Computed values

Task: estimate the RPBE//rev-vdW-DF2 result for the reaction IrF5* → IrF4* + F* on Si-terminated IrSi(011) (axes b < a < c) (remark: this method puts whole depositions too far uphill).
Answer: surface reaction energy ΔE, each adsorbate in its own cell -1.95 eV

Task: estimate the optB88-vdW//r2SCAN+rVV10 result for the reaction [C4H9S]* + MoCl5 → Cl* + [C4H9S]MoCl4* at a full inhibitor layer of butanethiol (bound by BuSH → C4H9S* + ½ H2; 5.9 per nm²) on bare molybdenum(110) (1.54 nm² of surface per supercell) (remark: not checked against measurements).
Answer: reaction energy from the separated reactants to the adsorbed products -0.35 eV and ΔE_r for non-interacting reactants going to non-interacting products 1.03 eV

Task: estimate the rev-vdW-DF2//r2SCAN+rVV10 result for the etch step (*Si)SiCl3 + H(g) → *Si• + SiHCl3(g) (H• breaking the last Si-Si back bond; once the site has reacted with 2 Cl2) on Si0.5Ge0.5(100)(2×1) with one Cl per dimer atom (periodic surface cell, 1.22 nm² in area) (remark: not checked against measurements; includes the strain of a crowded layer; one random arrangement of the alloy; other bonds change too).
Answer: energy change of reaction, separated reactants to products after desorption -3.44 eV, reaction energy before product desorption, relative to the separated reactants -3.73 eV and product desorption energy 0.29 eV

Q: What does rev-vdW-DF2//r2SCAN+rVV10 give for the reaction O-H* + Ru(EtCp)2 → O-Ru(EtCp)* + EtCpH (Ru(EtCp)2 = bis(ethylcyclopentadienyl)ruthenium) at a full inhibitor layer of trimethoxy(propyl)silane (bound by Si(nPr)(OMe)3 + H* → SiC5H13O2* + CH4O; 1.6 per nm²), less one molecule per cell, on OH-terminated amorphous Ta2O5 (4.7 OH nm⁻²) (1.27 nm² of surface per supercell) (remark: not checked against measurements; one patch of a glass that a learned potential made; the slab has a lower form)?
A: The reaction energy from the separated reactants to the adsorbed products is -0.32 eV and the ΔE_r for non-interacting reactants going to non-interacting products is 1.71 eV.

Q: What does r2SCAN on r2SCAN+rVV10 geometries give for the reaction B-N + NH3 → B-NH2 + H-N of one molecule with one B-N bond in non-crystalline SiBCN with 8 atom % H (represented by Si28B24N54C8H10) (at one 1.51 Å bond selected for low product energy, attacked B coordinated by 3 N, leaving N by 1 B and 2 Si, its other bonds at 96° and 105° to the breaking bond) (remark: the same calculation in r2SCAN+rVV10 missed its lab check on reaction energies; the glass is a bond-switching model; this glass's gap and easiest reactions may be those of defects)?
A: The energy of reaction from the separated gas molecule and glass, negative when energetically favored is -1.96 eV.

Task: estimate the r2SCAN+rVV10 result for the reaction aniline → C6H6N* + H* (by C-H scission, with the H going to the surface's N) on TiN(100) (clean surface) (1.16 nm² of surface per supercell) (remark: not checked against measurements).
Answer: reaction energy from the separated reactants to the adsorbed products -0.03 eV

Task: estimate the rev-vdW-DF2 result for the reaction AlH(hfac)* → AlH* + hfac* on Al-terminated θ-CuAl2(001) (hfac: hexafluoroacetylacetonate) (remark: this method puts whole depositions too far uphill; the surface itself rearranges).
Answer: surface reaction energy ΔE, each adsorbate in its own cell 0.04 eV

Task: estimate the rev-vdW-DF2 result for the reaction CHCCHC* → CCHCC* + H* on Ir(211) (remark: not checked against measurements).
Answer: surface reaction energy ΔE, each adsorbate in its own cell 0.13 eV